{"formula": "Hg2MgTe3", "sg": "I-4m2", "xc": "MACE-MPA-0 (machine-learned potential)", "E_f [eV/atom]": -0.41}
{"formula": "LaCuOSe", "sg": "P4/nmm", "case": "(100) surface, 6.0 Å film", "xc": "LAK", "conduction band minimum below the vacuum level [eV]": 2.17}
{"formula": "NbO (niobium(II) oxide)", "case": "(110)-oriented film, around 8 angstroms thick, outermost niobium swapped out for tungsten", "xc": "GGA-PBEsol", "average nearest-neighbor distance ⟨dNN⟩ [angstrom]": 2.070, "out-of-plane distance between the outermost atoms [angstrom]": 5.959}
{"formula": "InGaAl2O6", "sg": "Cm", "case": "neutral O vacancy (next to 1 Ga), 30-atom cell", "xc": "GGA-PBE", "largest displacement magnitude among host-lattice atoms [angstrom]": 0.253}
{"formula": "Pt5Ga3", "sg": "Cmmm", "case": "Si substituting for Ga (next to 2 Ga and 10 Pt), 1 in 12", "xc": "MACE-MPA-0 (machine-learned potential)", "substitutional energy [eV]": 0.28}
{"formula": "ZnNa6Ge2(010) slab", "sg": "C2/m", "case": "10.4 Å thick film", "xc": "r²SCAN", "remark": "doubtful", "work function φ [eV]": 3.12}
{"formula": "fluorite-type CoSi2", "sg": "Fm-3m", "case": "(110) surface, 9.5 Å film", "xc": "GGA-PBEsol", "remark": "doubtful: it includes the strain energy of another functional's geometry", "E_surf [J m⁻²]": 1.99}
{"formula": "MoW3O12", "sg": "P4", "case": "substitutional vanadium impurity at the tungsten site (site 1 of 3), substituted fraction x = 1/6", "xc": "LDA", "remark": "doubtful: it includes the strain energy of another functional's geometry", "substitutional energy [eV]": 2.12}